Calculated properties

PW91 gives Mn2Fe2N (Cmmm) a density of states N(E) averaged over approximately E<sub>F</sub> ± 0.2 eV of 1.085 states/eV per atom, a spin polarization near the Fermi level of 2.65 % and a maximum atom-resolved spin moment of 2.205 Bohr magnetons.